Computed values

- La₆TiGe₂S₁₄ in P3, No. 143: r2SCAN average electron effective mass 1.20 m0
- CrMnRh₂ in P4/mmm, No. 123: r2SCAN minimum Cr–Rh interatomic distance 2.66 Å, minimum Mn–Rh interatomic distance 2.66 Å
- CaMg₃Cu in Cmmm, No. 65: r2SCAN DOS(E_F) 0.45 per eV per atom
- Sc₃NiIr₂Sn₃ in P6̄2m, No. 189: r2SCAN minimum Ni–Sn interatomic distance 2.61 Å, minimum Ir–Sn interatomic distance 2.78 Å, minimum Sc–Ir interatomic distance 2.84 Å
- Ag2O in Ibam: r2SCAN minimum Ag–O interatomic distance 2.09 Å
- Sc₆CSb₂ in Fm3̄m, No. 225: r2SCAN MFA critical temperature T_c 476 K, Curie–Weiss temperature 476 K, magnon bandwidth W 594 meV
- SrCaNi₁₀ in Pmmm, No. 47: r2SCAN Sr-4d N(E_F) per eV per Sr atom 0.22, Ca-3d N(E_F) per eV per Ca atom 0.16, Ni-3d N(E_F) per eV per Ni atom 0.90
- TiNbSi in P6̄2m, No. 189: r2SCAN DOS(E_F) 0.59 per eV per atom
- Zr₃O₃N₂ in Cm, No. 8: r2SCAN average Bader volume per Zr atom 11.0 Å³, average Bader volume per O atom 15.9 Å³, average Bader volume per N atom 17.0 Å³
- YPd₅Al in P4/mmm, No. 123: r2SCAN average Bader volume per Y atom 13.2 Å³, average Bader volume per Pd atom 19.7 Å³, average Bader volume per Al atom 5.7 Å³
- K₃Tb₂DySe₆ in C2/m, No. 12: r2SCAN+rVV10 heat of formation -2.1 eV per atom
- Sr₃Sc₂O₅Br₂ in I4/mmm, No. 139: HSE06 computed minimum direct band gap 6.01 eV, computed band gap with SOC 5.80 eV
- Hf₄Ir₃Zn in I4/mmm, No. 139: r2SCAN unscreened Drude ħω_p 3.81 eV, minimum unscreened plasma energy over polarizations 3.58 eV, lowest bulk plasmon energy 15.42 eV, plasmonic quality factor −ε_1/ε_2 at 633 nm 0.12, solar absorptance at zero transmittance 46 %, visible transmittance T_vis at a film thickness of 10 nm 33 %
- CoMn₃O₈ in R3̄m, No. 166: r2SCAN+U hole effective mass in the ab plane 5.2 m0, hole mass parallel to the c-axis 10 m0
- TlRuSbO₆ in P312, No. 149: r2SCAN μ_Ru 1.16 μB
- CaCu₃Ga₂Ru₂O₁₂ in C2/m, No. 12: r2SCAN elastic stiffness constant C44 105 GPa, elastic stiffness constant C55 105 GPa, elastic stiffness constant C66 97.9 GPa, elastic stiffness constant C15 -0.3 GPa, elastic stiffness constant C25 -0.6 GPa, elastic stiffness constant C35 -4.0 GPa
- YTe2 in Immm: r2SCAN+rVV10 heat of formation -1.4 eV per atom
- SrZn₃As₃ in P6₃/m, No. 176: r2SCAN+rVV10 plasma energy 2.23 eV, rms band velocity at the Fermi level 3.54 ×10⁵ m/s, bulk resistivity × electron mean free path 36.0 ×10⁻¹⁶ Ω m², minimum plasma frequency 2.01 eV, largest principal plasma frequency 2.63 eV, resistivity scaling figure of merit ρλ for the best axis 25.2 ×10⁻¹⁶ Ω m²
- ZnNi₂SbO₆ in R3, No. 146: r2SCAN+U shear modulus 67.6 GPa, tensile modulus 180 GPa, Poisson coefficient 0.33, density 6.40 g/cm3, incompressibility K 179 GPa, universal anisotropy index (5G_V/G_R + K_V/K_R − 6) 0.42
- Ba4AgIn in P4/mmm: r2SCAN optical absorption per unit volume of a small spherical particle in water between 400 and 700 nm 36 μm²/μm³, optical absorption per unit volume of a small spherical particle in water between 700 and 1350 nm 8.8 μm²/μm³
- triclinic Dy₂Si₂O₇: r2SCAN B/G ratio 2.53, longitudinal elastic wave velocity (v_l) 5.87 km s⁻¹, speed of sound (transverse waves) 2.99 km s⁻¹, mean sound velocity v_m 3.35 km s⁻¹, Debye temperature θ_D 437 K, minimum lattice contribution to the thermal conductivity 1.3 W/mK
- CsGaAsH in P3m1, No. 156: r2SCAN+rVV10 heat of formation -0.5 eV per atom
- Sc6Co5Ni in Cmmm: r2SCAN atomic volume 16 Å3/atom
- Ca₄CrN₄ in P1̄, No. 2: r2SCAN average electron effective mass 1.10 m0
- Sr₃Rh₂P in R3̄c, No. 167: r2SCAN average Bader charge of Sr 1.30 e, average Bader charge of Rh -1.39 e, average Bader charge of P -1.11 e
- ScRu₄Ge₃ in I4/mmm, No. 139, 99Ru Mössbauer resonance: r2SCAN Ru isomer shift δ (vs. Ru metal) -0.59 mm/s, quadrupolar coupling constant at the Ru nucleus -0.10 mm/s, EFG tensor eigenvalue V_zz for Ru -1.33 ×10²¹ V/m², ruthenium electric field gradient (EFG) asymmetry parameter 0.48
- RbFeNbS3 in P21/m: r2SCAN energy offset ΔE to the next same-spin valence band 0.27 eV
- CaLa3Pt3 in R-3: r2SCAN density of states at the Fermi level with spin-orbit coupling 0.68 per eV per atom, spin-orbit-corrected cohesive energy E_coh 5.19 eV per atom
- Zr₂Ni₄Al₃ in Cmce, No. 64: r2SCAN average Bader volume per Zr atom 14.2 Å³, average Bader volume per Ni atom 19.4 Å³, average Bader volume per Al atom 7.7 Å³
- SrCaSn in P2₁/m, No. 11: r2SCAN average electron effective mass 0.26 m0
- RbCr₃S₃ in P6₃/m, No. 176: r2SCAN Curie–Weiss temperature -1440 K, speed of the fastest magnons 70 km s⁻¹
- La₂PtN₂ in I4/mmm, No. 139: r2SCAN B/G ratio 2.25, longitudinal elastic wave velocity (v_l) 4.66 km s⁻¹, speed of sound (transverse waves) 2.46 km s⁻¹, mean sound velocity v_m 2.75 km s⁻¹, Debye temperature θ_D 314 K, minimum lattice contribution to the thermal conductivity 0.78 W/mK